Calculated properties

Task: estimate the AM05 result for AgCo₂Al₃ (space group P4/mmm).
Answer: calculated band gap 0.00 eV

Task: estimate the DFT-r2SCAN result for TaNb2Cr2Mo (space group Cmmm) (+2.4% biaxial strain in the (010) plane, other dimensions held).
Answer: calculated band gap 0.00 eV

Task: estimate the DFT-HSE06 result for MoWSi₄ (space group Cmmm) (cell parameters taken from MoWGe₄).
Answer: calculated band gap 0.00 eV

Task: estimate the M11 result for GaAl3As3Bi (space group Pmm2).
Answer: calculated band gap 5.31 eV

Task: estimate the DFT-r2SCAN result for Rh4Bi4Se3S (space group R3).
Answer: calculated band gap 0.42 eV

Task: estimate the SCAN0 result for Y₂ScInN₄ (space group P4mm) (ε_biax = +2% in the (001) plane, all other strains zero).
Answer: calculated band gap 2.51 eV

Q: What does DFT-HSE06 give for LaIn₃Cu₄O₈ (space group R-3m)?
A: The calculated band gap is 2.12 eV.

Task: estimate the WC result for CdPtSn (space group F-43m).
Answer: calculated band gap 0.00 eV

Q: What does M06-SX give for Ba₂AlNbO₆ (space group Fm-3m) (uniaxial strain ∥ [111]: +3%, transverse dimensions constant)?
A: The calculated band gap is 4.93 eV.

Task: estimate the DFT-HSE06 result for Ca₂IrH₅ (space group I4mm).
Answer: calculated band gap 1.58 eV

Q: What does DFT-HSE06 give for AcHgO6I (space group P312) (+3% biaxial strain in the (0001) plane, other dimensions held)?
A: The calculated band gap is 2.77 eV.

Q: What does LDA+SOC give for MgTiRuIr (space group F-43m) (under biaxial strain of -2% in the (111) plane)?
A: The calculated band gap is 0.00 eV.

Task: estimate the DFT-r2SCAN result for LuScIn₂N₄ (space group Cmmm).
Answer: calculated band gap 0.62 eV

Q: What does DFT-HSE06 give for Hf₄NbMo (space group Cmmm)?
A: The calculated band gap is 0.00 eV.

Task: estimate the HSE03 result for Hf₃Se₂Te₄ (space group P-3m1).
Answer: calculated band gap 0.00 eV

Q: What does WC give for TaO (space group P4/nmm)?
A: The calculated band gap is 0.00 eV.